According to revPBE, the (111) surface of CaCd3 in Pm-3m (5.3 Å film) has a work function of 3.0 eV.
According to DFT-PBE, the (010) surface of MnP-type palladium monosilicide (d_slab = 5.2 Å) has a work function of 4.6 eV.
According to DFT-PBEsol, the (100) surface of Ca2Sr2SiGe in No. 31 (d_slab = 4.9 Å) has a work function of 2.1 eV.
At the DFT-PBE level, the (10-10) surface of Al3Ni2Ti in No. 164 (d_slab = 9.7 Å) shows a work function of 4.1 eV.
According to DFT-PBEsol, a (110) film of AlAs (about 8 Å thick, with N for the outermost As) (remark: doubtful) has a work function of 4.9 eV.
According to DFT-r2SCAN, the (11-20) surface of Ga13C2 in No. 166 (d_slab = 7.6 Å) has a work function of 4.2 eV.
At the DFT (LDA) level, the (001) surface of NbTiN2 in No. 141 (d_slab = 6.4 Å) (remark: doubtful) shows a work function of 3.3 eV.
According to DFT-PBE, the (11-20) surface of NbAlN2 in No. 166 (d_slab = 5.7 Å) has a work function of 3.9 eV.
According to PW91, the (001) surface of Al4Co3 in No. 12 (d_slab = 13.5 Å) has a work function of 4.0 eV.
According to DFT-PBE, the (001) surface of titanium monoboride in No. 62 (d_slab = 4.5 Å) has a work function of 3.4 eV.
At the DFT (LDA) level, the (11-20) surface of delta1-molybdenum mononitride (d_slab = 4.3 Å) shows a work function of 4.2 eV. Experimentally, MoN (phase not stated) has a work function of 5.33 eV (capacitor top electrode material).
At the DFT-PBEsol level, the (11-20) surface of CuCoSbAs in No. 156 (d_slab = 7.6 Å) shows a work function of 4.7 eV.
According to DFT (LDA), a slab model of the (110) surface of ZnZrHf (t ≈ 9 Å, outermost Zn atoms replaced with Ag) has a work function of 4.3 eV.
According to DFT-r2SCAN, the (100) surface of RuB2 in Pmmn (5.7 Å film) has a work function of 5.1 eV.
According to DFT-PBEsol, the (11-20) surface of HfNbC2 in R-3m (4.8 Å film) has a work function of 3.9 eV.
At the DFT-PBE level, the (100) surface of molybdenum diphosphide in No. 12 (d_slab = 7.4 Å) shows a work function of 4.7 eV.
According to DFT-PBEsol, a slab model of the (110) surface of lanthanum monoselenide (t ≈ 8 Å, outermost La atoms replaced with Pb) has a work function of 3.7 eV.
At the DFT-PBE level, the (111) surface of L12 PtFe3 in No. 221 (d_slab = 6.4 Å) shows a work function of 4.8 eV.
At the PBE+D2 level, the (010) surface of NbTiSi4 in No. 38 (d_slab = 7.0 Å) shows a work function of 4.6 eV.
According to DFT-PBEsol, the (001) surface of WMo2 in Fmmm (19.9 Å film) has a work function of 4.7 eV.
At the DFT-PBEsol level, the (11-20) surface of WC-type tantalum mononitride (d_slab = 8.8 Å) shows a work function of 4.5 eV. Measurements on TaN (phase not stated) find a work function of 4.3 eV (film, approximate, gate metal).
At the DFT-PBEsol level, the (010) surface of RuCuBC in Amm2 (5.3 Å film) shows a work function of 5.1 eV.
At the DFT-r2SCAN level, a Cl dopant on a Te site (site 3 of 3) in a sheet of Sb4Se3Te3 (1 out of 6) (remark: doubtful) shows a work function of 4.4 eV.
At the DFT-PBEsol level, the (11-20) surface of NiLiSSe in No. 156 (d_slab = 5.2 Å) shows a work function of 4.8 eV.